Computed values

Within r2SCAN+rVV10//rev-vdW-DF2, the reaction tmm* + O* → CH2C(CH)CH2* + OH* on Ru(0001) (tmm: trimethylenemethane) (remark: the same calculation in rev-vdW-DF2 missed its lab check) is found to have an activation barrier with respect to the separately adsorbed reactants of 1.96 eV.
Within optB88-vdW//rev-vdW-DF2, cyclo[C(CH$_2$)CHCHCHCH]* + O* → cyclo[C(CH)CHCHCHCH]* + OH* on Rh(111) (remark: the same calculation in rev-vdW-DF2 missed its lab check) is found to have an activation barrier with respect to the separately adsorbed reactants of 1.71 eV.
the reaction CH3C(CH2)O* + O* → CH3C(CH)O* + OH* on Mo(110) was studied in RPBE//rev-vdW-DF2, where its activation barrier with respect to the separately adsorbed reactants equals 1.43 eV.